crystal & system & method & remark & initial-state Zn 1s binding energy relative to the average for zinc in the defect-free film [eV] & Zn 1s BE shift (initial state only, same atom, defective minus pristine) [eV] \\
\hline
amorphous Ga-Zn-O with Ga:Zn = 1:5 & Zn atom (bonded to 4 O; 3.42 Å from the defect) at an O vacancy (charge +2; the missing O was bonded to 4 Zn; nearest metals Zn at 2.1 Å, Zn at 2.6 Å, Zn at 2.7 Å, Zn at 2.8 Å and Zn at 3.4 Å) & r2SCAN meta-GGA & not checked against measurements; a learned potential made the glass; without the cell's charged background, about 0.2 eV higher per unit of positive charge; with the core hole its sign may differ & -0.25 & -0.17 \\
amorphous Ga-Zn-O with Ga:Zn = 1:1 & Zn atom (neighbours O at 1.92, 2.09 and 2.11 Å; H at 1.71 Å; nearest metal Zn at 2.72 Å; 1.71 Å from the defect) at an O vacancy holding two H (charge 0; as two H on metals; the missing O was bonded to 1 Ga and 2 Zn; nearest metals Ga at 1.8 Å, Zn at 2.0 Å, Zn at 2.1 Å, Zn at 2.8 Å and Zn at 3.7 Å) & r2SCAN meta-GGA & not checked against measurements; a learned potential made the glass; with the core hole its sign may differ & 0.20 & 0.30 \\